DFT results

monoclinic Sn₃IrMg (space group #12) by DFT-r2SCAN → Ir-site Vzz 7.09 ×10²¹ V/m², Ir-site field-gradient asymmetry parameter 0.54
tetragonal MnCa₂F₆ (space group #136) by r2SCAN + spin-orbit coupling → magnetocrystalline anisotropy constant -0.0053 MJ/m³, magneto-crystalline anisotropy energy E_MCA -0.0045 meV per magnetic atom